Formula & Space group & Method & Result \\
\hline
In3 Ru1 Y10 & P6$_{3}$/mmc, #194 & r2SCAN meta-GGA & formation energy -0.4 eV/atom \\
In2SnSbTe4 & P2/m & r2SCAN+rVV10 & volume 31 Å³/atom \\
Ga2 Mn1 O8 W1 & Cmmm, #65 & r2SCAN+U & mean spins with what they induce (Mn) 3 μB \\
Cr2 S1 Se3 & P3m1, #156 & r2SCAN+rVV10 & calculated least direct gap 0.37 eV \\